{"formula": "GaTe", "case": "sheet, +0.75% biaxial strain in its plane", "xc": "r²SCAN", "CBM effective mass [m₀]": 0.28}
{"formula": "ordered AlAs0.5Sb0.5", "sg": "Ima2, no. 46", "xc": "GGA-PBEsol", "CBM effective mass [m₀]": 0.12}
{"formula": "ordered Sn0.25Ge0.75S0.25Se0.75", "sg": "Pm, no. 6", "case": "at 1 GPa", "xc": "rev-vdW-DF2", "CBM effective mass [m₀]": 0.21}
{"formula": "ordered Sn0.75Ge0.25S0.25Se1.75", "case": "nanosheet, -1% in-plane biaxial strain", "xc": "GGA-PBE", "remark": "doubtful", "CBM effective mass [m₀]": 0.35}
{"formula": "lanthanum lutetium aluminum oxide LaLuAl2O6", "sg": "I-42m, no. 121", "case": "+3.6% [001] uniaxial strain", "xc": "GGA-PBE", "CBM effective mass [m₀]": 0.75}
{"formula": "Li5PS4Cl2", "sg": "Amm2", "xc": "r²SCAN", "CBM effective mass [m₀]": 1.17}
{"formula": "CrMoO6", "case": "sheet, -0.5% biaxial strain in its plane", "xc": "rSCAN", "CBM effective mass [m₀]": 1.03}
{"formula": "Se2Te5Zn7", "sg": "R3m, no. 160", "case": "-2.4% biaxial strain in (0001), no Poisson relaxation", "xc": "GGA-PBE", "CBM effective mass [m₀]": 0.09}
{"formula": "AlNbO4", "sg": "P-4m2", "case": "at 20 GPa", "xc": "MS2", "remark": "doubtful", "CBM effective mass [m₀]": 0.73}
{"formula": "β-NaS", "sg": "P63/mmc", "case": "-1.5% biaxial strain in the (11-20) plane", "xc": "GGA-PBEsol", "CBM effective mass [m₀]": 0.53}
{"formula": "ordered BaZr0.5Ti0.5O3", "sg": "P4/mmm, no. 123", "case": "-1% [001] uniaxial strain", "xc": "GLLB-SC", "CBM effective mass [m₀]": 0.82}
{"formula": "aluminum antimonide", "sg": "F-43m, no. 216", "case": "-0.5% [111] uniaxial strain", "xc": "PBE+D3", "remark": "doubtful: the k-points may have missed a band edge, or a crossing of bands", "CBM effective mass [m₀]": 0.35, "observed": "unstrained AlSb (zincblende, F-43m): electron mass = 0.39 m_e (X minimum)"}